First-principles data

[optB88-vdW//r2SCAN+rVV10] Cu (111), bare, inhibitor layer of hexanethiol (bound by HexSH → C6H13S* + ½ H2), 1.48 nm² of surface per supercell (remark: r2SCAN+rVV10 missed its lab check on layers' densities and losses): stepwise reaction energy per added molecule for a coverage increase from 0 to 0.7 molecules/nm² = -1.51 eV, stepwise reaction energy per added molecule for a coverage increase from 0.7 to 1.3 molecules/nm² = -1.63 eV, stepwise reaction energy per added molecule for a coverage increase from 1.3 to 2 molecules/nm² = -1.85 eV, stepwise reaction energy per added molecule for a coverage increase from 2 to 2.7 molecules/nm² = -1.56 eV, stepwise reaction energy per added molecule for a coverage increase from 2.7 to 3.4 molecules/nm² = -1.71 eV, stepwise reaction energy per added molecule for a coverage increase from 3.4 to 4 molecules/nm² = -1.79 eV
[r2SCAN+rVV10 on rev-vdW-DF2 geometries] SiO2(101) (α-cristobalite, 4.9 single Si-OH/nm²), ordered monolayer of the silanetriol C11H24O3Si (O-H* + R-Si(OH)3 → O-Si(OH)2R* + H2O, R = undec-10-enyl) (remark: not checked against measurements; the silanes aren't cross-linked; a small difference, which magnifies errors): reaction energy ΔEr per molecule inserted into the monolayer (from 2.45 to 4.90 molecules/nm², negative if downhill) = -1.4 eV
[ωB97M-V//r2SCAN+rVV10] OH-terminated amorphous Al2O3 (7.2 OH nm⁻²), inhibitor layer of butylamine (bound by BuNH2 + OH* → C4H10N* + H2O), 1.11 nm² of surface per supercell (remark: r2SCAN+rVV10 missed its lab check on layers' densities and losses; one patch of a glass that a learned potential made; some protons have moved; the slab has a lower form): stepwise reaction energy per added molecule for a coverage increase from 0 to 0.9 molecules/nm² = -0.03 eV, stepwise reaction energy per added molecule for a coverage increase from 0.9 to 1.8 molecules/nm² = -0.50 eV, stepwise reaction energy per added molecule for a coverage increase from 1.8 to 2.7 molecules/nm² = 0.17 eV
[optB88-vdW//r2SCAN+rVV10] Mo (110), bare, inhibitor layer of ethanethiol (bound by EtSH → C2H5S* + ½ H2), 1.54 nm² of surface per supercell (remark: r2SCAN+rVV10 missed its lab check on layers' densities and losses): stepwise reaction energy per added molecule for a coverage increase from 0 to 0.7 molecules/nm² = -2.63 eV, stepwise reaction energy per added molecule for a coverage increase from 0.7 to 1.3 molecules/nm² = -2.61 eV, stepwise reaction energy per added molecule for a coverage increase from 1.3 to 2.6 molecules/nm² = -2.56 eV, stepwise reaction energy per added molecule for a coverage increase from 2.6 to 3.3 molecules/nm² = -2.48 eV, stepwise reaction energy per added molecule for a coverage increase from 3.3 to 4.6 molecules/nm² = -2.36 eV, stepwise reaction energy per added molecule for a coverage increase from 4.6 to 5.2 molecules/nm² = -2.07 eV
[optB88-vdW//r2SCAN+rVV10] bare W(110), inhibitor layer of isopropanol (bound by iPrOH → C3H7O* + ½ H2), 1.48 nm² cell (remark: r2SCAN+rVV10 missed its lab check on layers' densities and losses): stepwise reaction energy per added molecule for a coverage increase from 4 to 4.7 molecules/nm² = -0.59 eV
[r2SCAN+rVV10] bare (100) face of TiN, inhibitor layer of 1,2,4-triazole (bound by triazole → C2H2N3* + ½ H2), 1.78 nm² of surface per supercell (remark: this method missed its lab check on layers' densities and losses): stepwise reaction energy per added molecule for a coverage increase from 0 to 0.6 molecules/nm² = -2.02 eV, stepwise reaction energy per added molecule for a coverage increase from 0.6 to 1.1 molecules/nm² = -1.97 eV, stepwise reaction energy per added molecule for a coverage increase from 1.1 to 1.7 molecules/nm² = -1.97 eV, stepwise reaction energy per added molecule for a coverage increase from 1.7 to 2.2 molecules/nm² = -2.02 eV, stepwise reaction energy per added molecule for a coverage increase from 2.2 to 3.4 molecules/nm² = -1.92 eV, stepwise reaction energy per added molecule for a coverage increase from 3.4 to 3.9 molecules/nm² = -1.94 eV
[optB88-vdW on rev-vdW-DF2 geometries] bare monoclinic HfO2(001), ordered monolayer of the phosphonic acid C18H39O3P (R-PO(OH)2 → RPO3H* + H*, R = octadecyl, H* on a surface anion) (remark: not checked against measurements; a small difference, which magnifies errors; at one density or more, protons moved, so the layer isn't quite the equation's product; at one density or more, includes a rearrangement of the surface): reaction energy ΔEr per molecule inserted into the monolayer (from 2.53 to 3.79 molecules/nm², negative if downhill) = -5.3 eV
[rev-vdW-DF2] bare monoclinic WO3(001), ordered monolayer of the phosphonic acid C11H25O4P (R-PO(OH)2 → RPO3H* + H*, R = 11-hydroxyundecyl, H* on a surface anion) (remark: not checked against measurements; a small difference, which magnifies errors; at one density or more, protons moved, so the layer isn't quite the equation's product): reaction energy ΔEr per molecule inserted into the monolayer (from 1.84 to 3.69 molecules/nm², negative if downhill) = -2.8 eV
[BEEF-vdW on rev-vdW-DF2 geometries] bare (0001)-oriented ruthenium surface, ordered monolayer of the carboxylic acid C13H10O2 (R-COOH → RCOO* + ½ H2, R = biphenyl-4-yl) (remark: not checked against measurements; a small difference, which magnifies errors): reaction energy ΔEr per molecule inserted into the monolayer (from 3.17 to 3.97 molecules/nm², negative if downhill) = -2.1 eV, reaction energy ΔEr per molecule inserted into the monolayer (from 3.97 to 4.54 molecules/nm², negative if downhill) = -0.6 eV
[BEEF-vdW on rev-vdW-DF2 geometries] bare anatase TiO2(101), ordered monolayer of the amine C10H6F17N (R-NH2 → RNH2*, R = 1H,1H,2H,2H-perfluorodecyl) (remark: not checked against measurements; a small difference, which magnifies errors): reaction energy ΔEr per molecule inserted into the monolayer (from 2.07 to 2.58 molecules/nm², negative if downhill) = -1.7 eV, reaction energy ΔEr per molecule inserted into the monolayer (from 2.58 to 3.45 molecules/nm², negative if downhill) = -2.0 eV
[BEEF-vdW on rev-vdW-DF2 geometries] bare Cu2O(111), ordered monolayer of the phosphonic acid C12H24F3O3P (R-PO(OH)2 → RPO3H* + H*, R = 12,12,12-trifluorododecyl, H* on a surface anion) (remark: not checked against measurements; a non-stoichiometric surface may be more stable; a small difference, which magnifies errors; at one density or more, includes a rearrangement of the surface; at one density or more, a proton has passed between the heads, so the equation gives their average form): reaction energy ΔEr per molecule inserted into the monolayer (from 2.15 to 3.23 molecules/nm², negative if downhill) = -3.4 eV